With r2SCAN, we obtain for AuCdAl [No. 129] an E_form of -0.32 eV/atom.
With r2SCAN+D3, we obtain for YOBr (yttrium oxybromide) [No. 63] an E_form of -3.25 eV/atom.